Calculated properties

La$_5$V$_3$O$_7$S$_6$ (Pmmn, no. 59) by HSE06 -> theoretical band gap in one spin channel 2.27 eV
Yb$_2$(C$_3$H$_2$O$_6$)$_3$·6H$_2$O (R32, no. 155) by r2SCAN+rVV10 -> shear modulus 19.7 GPa, elastic modulus 51.4 GPa, Poisson's ratio ν 0.30, density 2.70 g cm⁻³, B 41.8 GPa, universal anisotropy index A^U 1.9